When a vacancy on the In sublattice at the P core of the perfect 60° dislocation in cubic InP (#216) (Burgers vector 1/2⟨110⟩, line along ⟨110⟩, glide plane (111), core structure: glide set, with a 5/7 ring and a single period, one defect per 16.7 Å of line) is calculated with r2SCAN (remark: not checked against measurements; includes the potential of a charged line, which depends on the cell; a neighbour fills the vacancy at the core or in the bulk), the +1/-1 charge-state transition energy at the dislocation core, referenced to the bulk valence band edge is 0.72 eV.

We ran r2SCAN on Si_i at the core of the vacancy-type Frank partial dislocation in cubic Si (#227) (Burgers vector 1/3⟨111⟩, line along ⟨110⟩, fault plane (111), core structure: 5/7 ring, with every atom fourfold, one defect per 15.4 Å of line) (remark: not checked against measurements) and found that its Fermi level above the bulk VBM at which the defect in the bulk changes between charge states +2 and +1 is 0.42 eV and its Fermi level above the bulk VBM at which the defect in the bulk changes between charge states +1 and 0 is 0.47 eV.